First-principles data

Compound & Symmetry & Case & Theory & Mean linear thermal expansion from 300 K to 1600 K in dynamics under a universal potential [10⁻⁶/K] \\
\hline
Zr$_3$UN$_4$ & P2/c, no. 13 & temperature: 1600 & PET-OMat, by classical dynamics & 9.5 \\